DFT results

RPBE//rev-vdW-DF2 predicts that the reaction Sc(CH3)Cp2* → ScCp2* + CH3* on Al/Sc-terminated Al3Sc(111) (remark: the barrier may be far too high, as the path may not begin at the reactant's lowest pose; the saddle is mainly another motion than the bond's breaking) has an activation barrier from the adsorbed reactant of 0.55 eV.
HSE06 predicts that the complex formed by an interstitial H atom and interstitial O in ferroelectric orthorhombic HfO2 (charge 0, spin 1/2, about C1 symmetry, nucleus: Hf with 7 O at 2.09 to 2.21 Å, 3.6 Å from the atom with the most spin) (remark: this charge is never the stable one; the electron may be partly the host's own) has a net spin on the atom (in its Voronoi cell) of 0.002 electrons and a net d spin on the atom (in its PAW sphere) of 0.002 electrons.
r2SCAN on HSE06 geometries gives an interstitial Fe atom in alpha-quartz SiO2 (charge +1, spin 3/2, about C2 symmetry, nucleus: O with 2 Si at 1.61 to 1.63 Å, 2.95 Å from the atom with the most spin, mean of 2 alike) a quadrupole coupling eQVzz/h of ¹⁷O of -5.17 MHz and a net spin on the atom (in its Voronoi cell) of 0.000 electrons.
CCSD(T)//ωB97X-D3(BJ) predicts that electron-impact dissociative attachment of SeF3 gas forming SeF2 and F⁻ (remark: not checked against measurements) has a thermochemical threshold energy at 0 K of -0.75 eV.
r²SCAN predicts that an O atom (bonded to 4 In; 3.87 Å from the defect) at interstitial H (charge +1; as a hydroxyl; nearest metals In at 2.6 Å, In at 2.6 Å, In at 3.0 Å, Ga at 3.0 Å and Zn at 3.3 Å) in a-InGaZnO4 (low density, 4.75 g/cc) (remark: not checked against measurements; a learned potential made the glass; without the cell's charged background, about 0.2 eV higher per unit of positive charge; with the core hole its sign may differ) has an initial-state O 1s binding-energy shift (relative to its element's mean in the defect-free film) of 0.22 eV and an initial-state O 1s binding-energy shift (relative to the same atom without the defect) of 0.03 eV.
r²SCAN gives the complex formed by Cl replacing O and Cl replacing O in α-Al2O3 (charge 0) (remark: such values missed their lab check) an initial-state O 1s binding-energy shift from the perfect crystal (one atom 4.1 Å from the defect's centre) of -0.80 eV and an initial-state O 1s binding-energy shift from the perfect crystal (one atom 5.0 Å from the defect's centre) of 0.37 eV.
PBEsol ΔSCF on HSE06 geometries predicts that an O atom (bonded to 2 Si at 1.60 to 1.64 Å with an angle of 150°; 3.0 Å from the defect's centre; 4.2 Å into the amorphous SiO2 from the interface) at interstitial H (charge -1; 4.5 Å into the amorphous SiO2 from the interface) in a stack of SiO2 on Si0.5Ge0.5(001) strained to Si (remark: atoms' shifts narrowly missed their lab check; one small model of the interface; the alloy is an ordered stand-in) has a core-level O 1s binding-energy shift (relative to the same atom without the defect) of -0.80 eV, an initial-state part of the O 1s shift (relative to the same atom without the defect) of -0.71 eV and a final-state (screening) part of the O 1s shift (relative to the same atom without the defect) of -0.09 eV.
RPBE on rescaled r2SCAN geometries gives an unsupported 2.2-nm-thick nanosheet with (111) faces, made of Rh in Fm-3m, #225 (10 atomic layers) (remark: this method missed its lab check on elements' work functions) a work function of 4.95 eV.
LC-ωPBE-D3(BJ)/SMD//B3LYP-D4 gives the wet-etch step in which aqueous F⁻ breaks the Zr-O bond of the ZrO2 cluster model Zr(OH)3-OZr(OH)3 (3 further explicit waters, etchant at 1 mol/L, a path on which the metal first binds the new group) (remark: this method missed its lab check; includes the metal's uptake of water; the metal may hold too few waters; forms with a further bridge, which can be much lower, were left out) a Gibbs energy of the reactant complex relative to the separated reactants (25 °C) of -24.6 kJ/mol, a Gibbs energy of the first transition state relative to the separated reactants (Zr-F forms, 25 °C) of 4.7 kJ/mol, a Gibbs energy of the intermediate relative to the separated reactants (with the bond whole and a new group other than water on the metal, 25 °C) of -72.8 kJ/mol, a Gibbs energy of the second transition state relative to the separated reactants (Zr-O breaks, 25 °C) of -22.2 kJ/mol and a Gibbs energy of the product complex relative to the separated reactants (25 °C) of -50.6 kJ/mol.
detailed balance with unit sticking on rev-vdW-DF2 gives SiCl3CH3 adsorbed on the (110) facet of Mo5Si3 with Si as the terminating layer (remark: this method missed its lab check on binding energies) a log10 of the desorption rate constant in s⁻¹ (200 °C) of 12.2, a log10 of the desorption rate constant in s⁻¹ (300 °C) of 12.8 and a log10 of the desorption rate constant in s⁻¹ (400 °C) of 13.2.
r2SCAN+rVV10 gives a free-standing (001) film of 6 cation layers cut from monoclinic (P21/c) ZrO2 (with 2 × (O replaced by NH) on each face per 27 Å² cell) (remark: not checked against measurements; sensitive to the arrangement of H; the k-mesh can miss a band edge) an ionisation energy (mean of both faces) of 5.54 eV, an electron affinity (mean of both faces) of 2.04 eV and a theoretical band gap (counting any surface states) of 3.51 eV.
ωB97M-V//r2SCAN+rVV10 gives the ligand transfer O* + SF4 → O-SF3* + F*, which hands F to a top In atom (originally bonded to 5 O) on clean bixbyite In2O3(111) (1.78 nm² cell) (remark: not checked against measurements) an adsorption energy before reaction (negative if bound) of -0.86 eV.
harmonic transition-state theory on RPBE//rev-vdW-DF2 gives the decomposition of surface-bound CHNH2 to surface-bound CHNH and hydrogen adatom on Co(0001) a log10 of the forward rate constant in s⁻¹ (200 °C) of 4.2, a log10 of the forward rate constant in s⁻¹ (300 °C) of 5.8, a log10 of the forward rate constant in s⁻¹ (400 °C) of 6.9 and a log10 of the backward rate constant in s⁻¹ (300 °C, per site at unit coverages) of 1.4.
optB88-vdW//rev-vdW-DF2 gives the reaction MoO2Cl2* → MoO2Cl* + Cl* on Si-terminated tetragonal MoSi2(112) precovered with 16.9 Si per nm² (1.24 nm² cell) (remark: the same calculation in rev-vdW-DF2 missed its lab check on clean surfaces' barriers; the layer has a lower arrangement that the search missed; the surface itself rearranges; counts from the reactant's rearranged layer) an energy of the transition state relative to the gas-phase reactant of -2.16 eV and an energy of the transition state less that on the clean surface, both relative to the gas of 0.64 eV.
optB88-vdW//rev-vdW-DF2 gives Si transfer from adsorbed SiCH2CHCH2 to the Co/Si-terminated CoSi(100) surface to give CH2CHCH2* and Si* (remark: not checked against measurements) a reaction energy (each species adsorbed separately) of 0.01 eV.
PBEsol + Boltzmann transport with a constant mean free path gives YNiAl in P-62m (r2SCAN structure) (remark: not checked against measurements) a transverse orbital magnetoresistance Δρ/ρ (averaged over three axes, with field times mean free path at 100 T nm) of 2.0 %, a transverse orbital magnetoresistance Δρ/ρ (averaged over three axes, with field times mean free path at 1000 T nm) of 53 %, a longitudinal orbital magnetoresistance Δρ/ρ (averaged over three axes, with field times mean free path at 100 T nm) of 1.1 % and a longitudinal orbital magnetoresistance Δρ/ρ (averaged over three axes, with field times mean free path at 1000 T nm) of 25 %.
RPBE on rescaled rev-vdW-DF2 geometries gives Ru in place of one Ti atom 1.1 Å below the Si/Ti-terminated Ti5Si3(0001) surface (remark: the same calculation in rev-vdW-DF2 missed its lab check on pure metals) a substitution energy (Ru taken from solid Ru, Ti returned to solid Ti) of -0.20 eV and a segregation energy (from the like site 3.8 Å deep, negative if this site is favored) of -0.05 eV.
ωB97M-V//ωB97X-D3(BJ) predicts that the gas-phase dissociation ZnH(vinyl)⁻ → ZnH + C2H3⁻ (remark: not checked against measurements; more diffuse functions might bind the anion more; the ion is at best metastable) has a dissociation energy at 0 K of 2.36 eV.
ωB97X-D3(BJ) predicts that gaseous Mg(OMe)2⁺ (doublet, cation of: dimethoxomagnesium) has a zero-point energy of 2.162 eV.
HSE06 predicts that a triply O-backbonded Ge dangling bond near the interface of nitrogen-incorporated GeO2 on Ge(001) (5.1 Å into the amorphous GeO2 from interface 1, total charge 0, reaction: Ge• + H2 → Ge-H + H) (remark: one path at one site in one model; not checked against measurements) has an energy of the initial state relative to the neutral dangling bond alone and H2 in the gas of 0.13 eV and a reaction energy from separated reactants to separated products of 0.95 eV.
LDA predicts that monoclinic (P21/c) ZrO2 with Sr on 6.25% of the cation sites and compensating vacancies on 3.12% of the O sites (stress-free, one quasi-random Zr30Sr2O62 cell) (remark: not checked against measurements) has an energy relative to the polar Pca21 phase of -3.8 meV per formula unit.
transition-state theory on ωB97M(2)//PBE0-D3(BJ) gives the gas-phase reaction Si3H8 + HF → SiH(SiH3)2F + H2 (remark: not checked against measurements; the barrier from the reactants' complex may be much higher) a log10 of the rate per molecule in s⁻¹ under 100 Pa of the co-reactant (200 °C) of -12.1, a log10 of the rate per molecule in s⁻¹ under 100 Pa of the co-reactant (300 °C) of -9.4 and a log10 of the rate per molecule in s⁻¹ under 100 Pa of the co-reactant (400 °C) of -7.6.
r2SCAN+rVV10 predicts that tetragonal P42/nmc ZrO2 with Si substituting 6.25% of the cations (clamped to the polar phase's (001) plane at -1% biaxial strain, in its own lowest orientation, one quasi-random Zr30Si2O64 cell) (remark: the tetragonal cell is distorted, and is tetragonal only on average) has a mean Bader charge of Si of 3.31 e, a mean Bader charge of Zr of 2.69 e and a mean Bader charge of O of -1.37 e.
ωB97X-D3(BJ) gives gaseous MnF (name: manganese monofluoride) a zero-point energy of 0.038 eV and a harmonic wavenumber of 614 cm-1.
harmonic transition-state theory on optB88-vdW//rev-vdW-DF2 predicts that the MoO2(C2H5)Br + H → MoO2Br + C2H6 reaction with all species adsorbed on Mo(110) (remark: the same calculation in rev-vdW-DF2 missed its lab check on barriers; the saddle is only one stage's, and another may be higher; DFT didn't follow the whole path) has a log10 of the forward rate constant in s⁻¹ (200 °C, per site at unit coverages) of -1.5, a log10 of the forward rate constant in s⁻¹ (300 °C, per site at unit coverages) of 1.2, a log10 of the forward rate constant in s⁻¹ (400 °C, per site at unit coverages) of 3.0 and a log10 of the backward rate constant in s⁻¹ (300 °C, per site at unit coverages) of 3.0.
r²SCAN gives Ti2SnC MAX phase in P63/mmc (remark: not checked against measurements) a Fermi surface area summed over both spins of 23.3 Å⁻², a mean Fermi velocity of 5.74 ×10⁵ m/s and a density of states at the Fermi level of 0.415 states/(eV atom).
PBE0-D3(BJ)//ωB97X-D3(BJ) predicts that dissociative electron attachment to gas-phase TeOCl2 yielding TeOCl⁻ + Cl (remark: not checked against measurements; a ground state's spin is unsure) has a thermochemical threshold energy at 0 K of 0.50 eV.
transition-state theory with Eckart tunneling on PBE0-D3(BJ)//ωB97X-D3(BJ) gives the gas-phase reaction C6H5NH2 + cyclo[OSiH2OSiH2OSiH2] → C6H5NHSiH2OSiH2OSiH2OH (second reactant: a molecular model of a siloxane ring of three Si; surface modeled: silica) (remark: not checked against measurements) a log10 of the rate constant in cm³ molecule⁻¹ s⁻¹ (100 °C, high-pressure limit) of -30.9, a log10 of the rate constant in cm³ molecule⁻¹ s⁻¹ (200 °C, high-pressure limit) of -27.6, a log10 of the rate constant in cm³ molecule⁻¹ s⁻¹ (300 °C, high-pressure limit) of -25.4 and a log10 of the rate constant in cm³ molecule⁻¹ s⁻¹ (400 °C, high-pressure limit) of -23.9.
r2SCAN+rVV10 predicts that wurtzite AlN alloyed with Y at 8.33% of the cation sites (stress-free, one quasi-random Al44Y4N48 cell) has an effective coordination number of Al of 4.0, a mean bond length of Al of 1.899 Å, an effective coordination number of Y of 4.1, a mean bond length of Y of 2.191 Å, an effective coordination number of N of 3.8 and a mean bond length of N of 1.906 Å.
CCSD(T)//ωB97X-D3(BJ) gives the gas-phase dissociative electron attachment e⁻ + Et2S2 → CH3CH2SSCH2⁻ + CH3 (parent molecule: diethyl disulfide) (remark: not checked against measurements) a thermochemical threshold energy at 0 K of 1.91 eV.
r2SCAN+rVV10 predicts that an unsupported 6-cation-layer HfO2 (001) slab cleaved from the monoclinic P21/c phase (2×1 cell, bare, doped with 1 La for Hf and 1 interstitial H per 53 Å² cell, dopants in the outermost cation layer) (remark: not checked against measurements) has a mean effective coordination number of La of 4.0, a mean bond length of La of 2.329 Å, a mean Bader charge of La of 2.17 e, a shortest distance from La to H of 3.06 Å and a mean change in the bond vectors far from the dopants of 0.01 Å.
HSE06 predicts that a-In-Zn-O (In:Zn = 2:1) containing an O_i defect (at a site where it rests at charge 0 as a peroxide ion, with O bonded to Zn at 2.02 Å, In at 2.31 Å, and O bonded to In at 2.12 Å, Zn at 2.15 Å, Zn at 2.16 Å, Fermi level at the conduction band minimum, against ½O2) (remark: a learned potential made the glass; not checked against measurements, and a related check on crystals missed; a single hole may be bound too weakly; one site in one model; a lower form of another sort isn't counted) has a formation energy (charge -1) of 0.90 eV.